Calculated properties

- Lu₂CdO₄ [Fd3̄m, #227]: HSE calculated bandgap energy 3.8 eV